When monoclinic cobalt(II) niobate (space group C2/m) is calculated with r2SCAN+U, the electron density-of-states effective mass is 2.4 m_0, the effective density of states in the conduction band at 300 K is 9.4e+19 cm⁻³, the separation between the lowest conduction band and the next one of the same spin is 0.23 eV, the hole effective mass is 19 m_0, the hole density-of-states effective mass is 14 m_0 and the Nv at 300 K is 1.2e+21 cm⁻³.
We ran r2SCAN on monoclinic Sn₂PdBa₈ (space group C2/m) and found that its worst-axis resistivity scaling figure of merit ρ0 × λ is 79.7 ×10⁻¹⁶ Ω m² and its charge-current spin polarization Pj is -10 %.
We ran r2SCAN+rVV10 on Hg2IBr (space group I4mm) and found that its ΔEf is -0.4 eV/atom.
We ran r2SCAN shifted to the HSE06 gap on orthorhombic yttrium metaborate (space group Ibam) and found that its n∞ is 1.70, its electronic part of the relative permittivity (εel) is 2.91, its refractive index at 589 nm is 1.72, its long-wavelength Δn is 0.025, its birefringence at 589 nm is 0.025 and its reciprocal dispersive power is 75.